compound; case; functional; remark; energy relative to AbBcA BaCcB stacking [meV per unit cell]; interlayer spacing between the facing atomic planes [Å]; electrostatic potential step (vacuum above minus below) [mV]
a bilayer of α-In2Se3 (fourfold side up) on α-In2Se3 (fourfold side down) with its upper layer shifted 5/12 of the cell's long diagonal from AbBcA AcBbA stacking; at -2% biaxial strain, sites lettered from the bottom, anions in capitals, AbBcA BaCcB is at 1/3; r2SCAN+rVV10; "not checked against measurements; a layer's own planes slip at some shifts, so it may keep its form only by symmetry"; 9.62; 3.171; 16.3